DFT results

| formula | symmetry | method | result |
|---|---|---|---|
| trigonal Ta<sub>3</sub>SI<sub>7</sub> | P3m1, trigonal | r2SCAN+rVV10 | 5d orbital population per Ta atom (occupied states) 4.0; Ta 5d-band center vs. VBM (occupied states) -2.34 eV; 3p orbital population per S atom (occupied states) 4.4; S 3p-band center vs. VBM (occupied states) -3.57 eV; 5p orbital population per I atom (occupied states) 5.1; I 5p-band center vs. VBM (occupied states) -3.11 eV |
| Y2BiTeO8 | Cmmm | r2SCAN | 5s orbital population per Te atom (occupied states) 0.7; Te 5s-band center vs. E<sub>F</sub> (occupied states) -10.15 eV; 5p orbital population per Te atom (occupied states) 1.2; Te 5p-band center vs. E<sub>F</sub> (occupied states) -6.12 eV; 2p orbital population per O atom (occupied states) 5.0; O 2p-band center vs. E<sub>F</sub> (occupied states) -3.00 eV |
| La2PdGa4Al3 | P-4m2 | r2SCAN | 5d orbital population per La atom (occupied states) 2.2; La 5d-band center vs. E<sub>F</sub> (occupied states) -2.40 eV; 4f orbital population per La atom (occupied states) 0.2; La 4f-band center vs. E<sub>F</sub> (occupied states) -1.66 eV; 4d orbital population per Pd atom (occupied states) 9.3; Pd 4d-band center vs. E<sub>F</sub> (occupied states) -3.14 eV |
| monoclinic C<sub>10</sub>H<sub>18</sub>N<sub>2</sub>O<sub>6</sub>Zn<sub>2</sub> | P2<sub>1</sub>/c, monoclinic | r2SCAN+rVV10 | 2p orbital population per N atom (occupied states) 3.6; N 2p-band center vs. VBM (occupied states) -4.85 eV; 1s orbital population per H atom (occupied states) 0.7; H 1s-band center vs. VBM (occupied states) -5.11 eV; 3d orbital population per Zn atom (occupied states) 9.9; Zn 3d-band center vs. VBM (occupied states) -4.23 eV |
| monoclinic Sr<sub>2</sub>GdOsO<sub>6</sub> (strontium gadolinium osmium oxide) | P2<sub>1</sub>/c, monoclinic | r2SCAN | 5d orbital population per Gd atom (occupied states) 1.3; Gd 5d-band center vs. VBM (occupied states) -3.92 eV; 4f orbital population per Gd atom (occupied states) 7.1; Gd 4f-band center vs. VBM (occupied states) -3.27 eV; 5d orbital population per Os atom (occupied states) 5.2; Os 5d-band center vs. VBM (occupied states) -4.42 eV |
| orthorhombic Mg<sub>3</sub>Ni<sub>6</sub>Si<sub>5</sub> (magnesium nickel silicide) | Pmmn, orthorhombic | r2SCAN | 3d orbital population per Ni atom (occupied states) 9.0; Ni 3d-band center vs. E<sub>F</sub> (occupied states) -2.51 eV; 3p orbital population per Si atom (occupied states) 3.4; Si 3p-band center vs. E<sub>F</sub> (occupied states) -4.22 eV |
| hexagonal intermetallic YCuSn | P6<sub>3</sub>/mmc, hexagonal | r2SCAN | 5p orbital population per Sn atom (occupied states) 3.4; Sn 5p-band center vs. E<sub>F</sub> (occupied states) -2.60 eV |
| cubic intermetallic ZrPtZnIn | F-43m, cubic | r2SCAN | 5s orbital population per In atom (occupied states) 1.2; In 5s-band center vs. E<sub>F</sub> (occupied states) -7.27 eV; 5p orbital population per In atom (occupied states) 2.8; In 5p-band center vs. E<sub>F</sub> (occupied states) -3.99 eV |
| tetragonal intermetallic Pt<sub>5</sub>InGa | P4/mmm, tetragonal | r2SCAN | 5d orbital population per Pt atom (occupied states) 9.0; Pt 5d-band center vs. E<sub>F</sub> (occupied states) -2.87 eV; 5s orbital population per In atom (occupied states) 1.1; In 5s-band center vs. E<sub>F</sub> (occupied states) -6.72 eV; 5p orbital population per In atom (occupied states) 2.1; In 5p-band center vs. E<sub>F</sub> (occupied states) -4.49 eV |
| Ni3IrGa4 | I4/mmm | r2SCAN | 4p orbital population per Ga atom (occupied states) 2.3; Ga 4p-band center vs. E<sub>F</sub> (occupied states) -5.01 eV |
| tetragonal intermetallic Y<sub>4</sub>Ru<sub>3</sub>Pd | P4/mmm, tetragonal | r2SCAN | 4d orbital population per Y atom (occupied states) 2.0; Y 4d-band center vs. E<sub>F</sub> (occupied states) -1.90 eV; 4d orbital population per Ru atom (occupied states) 7.5; Ru 4d-band center vs. E<sub>F</sub> (occupied states) -1.42 eV; 4d orbital population per Pd atom (occupied states) 9.3; Pd 4d-band center vs. E<sub>F</sub> (occupied states) -3.30 eV |
| trigonal Pb<sub>4</sub>I<sub>7</sub>Br | P3m1, trigonal | r2SCAN+rVV10 | 6s orbital population per Pb atom (occupied states) 2.0; Pb 6s-band center vs. VBM (occupied states) -6.89 eV; 6p orbital population per Pb atom (occupied states) 1.6; 5p orbital population per I atom (occupied states) 5.3; I 5p-band center vs. VBM (occupied states) -1.53 eV; 4p orbital population per Br atom (occupied states) 5.4 |
| hexagonal LiAsF<sub>6</sub>·3H<sub>2</sub>O | P6<sub>3</sub>mc, hexagonal | r2SCAN+rVV10 | 2p orbital population per O atom (occupied states) 5.0; O 2p-band center vs. VBM (occupied states) -2.97 eV; 2p orbital population per F atom (occupied states) 5.5; F 2p-band center vs. VBM (occupied states) -3.45 eV |
| orthorhombic intermetallic La<sub>3</sub>Ru<sub>3</sub>Al | Cmcm, orthorhombic | r2SCAN | 3p orbital population per Al atom (occupied states) 1.9; Al 3p-band center vs. E<sub>F</sub> (occupied states) -2.56 eV |
| hexagonal Y<sub>3</sub>AsTe<sub>3</sub> | P6<sub>3</sub>/m, hexagonal | r2SCAN+rVV10 | 4d orbital population per Y atom (occupied states) 1.8; 4s orbital population per As atom (occupied states) 1.6; As 4s-band center vs. VBM (occupied states) -10.20 eV; 4p orbital population per As atom (occupied states) 4.1; As 4p-band center vs. VBM (occupied states) -2.11 eV; 5s orbital population per Te atom (occupied states) 1.7 |
| orthorhombic La<sub>2</sub>GaSb (lanthanum gallium antimonide) | Cmcm, orthorhombic | r2SCAN+rVV10 | 5d orbital population per La atom (occupied states) 2.0; 4f orbital population per La atom (occupied states) 0.1; La 4f-band center vs. E<sub>F</sub> (occupied states) -1.29 eV; 4s orbital population per Ga atom (occupied states) 1.2; Ga 4s-band center vs. E<sub>F</sub> (occupied states) -5.58 eV; 4p orbital population per Ga atom (occupied states) 2.2 |
| trigonal Cs<sub>3</sub>Ag<sub>2</sub>PdCl<sub>9</sub> (cesium silver palladium chloride) | P-3m1, trigonal | r2SCAN+rVV10 | 5p orbital population per Cs atom (occupied states) 6.0; Cs 5p-band center vs. E<sub>F</sub> (occupied states) -6.78 eV; 4d orbital population per Ag atom (occupied states) 9.7; Ag 4d-band center vs. E<sub>F</sub> (occupied states) -3.11 eV; 4d orbital population per Pd atom (occupied states) 8.5; Pd 4d-band center vs. E<sub>F</sub> (occupied states) -3.30 eV |
| RbK2AgBr5 | Cmc21 | r2SCAN+rVV10 | 4p orbital population per Rb atom (occupied states) 6.0; Rb 4p-band center vs. VBM (occupied states) -9.78 eV; 3p orbital population per K atom (occupied states) 6.0; K 3p-band center vs. VBM (occupied states) -12.47 eV; 4d orbital population per Ag atom (occupied states) 9.7; Ag 4d-band center vs. VBM (occupied states) -3.26 eV |
| rhombohedral intermetallic Eu<sub>2</sub>Mn<sub>5</sub>Al<sub>12</sub> | R-3m, rhombohedral | r2SCAN | 5d orbital population per Eu atom (occupied states) 2.1; Eu 5d-band center vs. E<sub>F</sub> (occupied states) -2.75 eV; 4f orbital population per Eu atom (occupied states) 6.8; Eu 4f-band center vs. E<sub>F</sub> (occupied states) -0.43 eV; 3d orbital population per Mn atom (occupied states) 5.8; Mn 3d-band center vs. E<sub>F</sub> (occupied states) -2.66 eV |
| tetragonal intermetallic SrPtBi | I4<sub>1</sub>md, tetragonal | r2SCAN+rVV10 | 5d orbital population per Pt atom (occupied states) 9.3; Pt 5d-band center vs. E<sub>F</sub> (occupied states) -2.80 eV; 6s orbital population per Bi atom (occupied states) 1.8; Bi 6s-band center vs. E<sub>F</sub> (occupied states) -11.27 eV; 6p orbital population per Bi atom (occupied states) 4.0; Bi 6p-band center vs. E<sub>F</sub> (occupied states) -2.73 eV |
| Ca2Ag7In12 | P-6 | r2SCAN | 4d orbital population per Ag atom (occupied states) 9.8; Ag 4d-band center vs. E<sub>F</sub> (occupied states) -5.39 eV; 5s orbital population per In atom (occupied states) 1.3; In 5s-band center vs. E<sub>F</sub> (occupied states) -5.37 eV; 5p orbital population per In atom (occupied states) 2.2; In 5p-band center vs. E<sub>F</sub> (occupied states) -3.19 eV |
| K2SrCdBiSb | Pmc21 | r2SCAN+rVV10 | 3p orbital population per K atom (occupied states) 6.0; K 3p-band center vs. VBM (occupied states) -15.08 eV; 4d orbital population per Cd atom (occupied states) 10; Cd 4d-band center vs. VBM (occupied states) -8.77 eV; 6s orbital population per Bi atom (occupied states) 1.8; Bi 6s-band center vs. VBM (occupied states) -10.16 eV |
| hexagonal InHf<sub>4</sub>C<sub>2</sub>Se | P-6m2, hexagonal | r2SCAN | 2p orbital population per C atom (occupied states) 3.3; C 2p-band center vs. E<sub>F</sub> (occupied states) -3.83 eV; 4p orbital population per Se atom (occupied states) 4.5; Se 4p-band center vs. E<sub>F</sub> (occupied states) -5.01 eV |
| orthorhombic intermetallic Y<sub>6</sub>Ni<sub>2</sub>Au | Immm, orthorhombic | r2SCAN | 4d orbital population per Y atom (occupied states) 2.1; Y 4d-band center vs. E<sub>F</sub> (occupied states) -1.48 eV; 3d orbital population per Ni atom (occupied states) 8.9; Ni 3d-band center vs. E<sub>F</sub> (occupied states) -2.04 eV; 5d orbital population per Au atom (occupied states) 9.5; Au 5d-band center vs. E<sub>F</sub> (occupied states) -4.87 eV |